Calculated properties

[HSE06 hybrid DFT] TiPH (F-43m): heat of formation = -0.17 eV atom⁻¹
[DFT-LDA] Pb3Y6O2 (I4/mmm): heat of formation = -1.62 eV atom⁻¹
[vdW-DF-cx] YZrP2 (P4/mmm): heat of formation = -1.57 eV atom⁻¹
[DFT (PBEsol)] Zr3C2 (R-3m): heat of formation = -0.80 eV atom⁻¹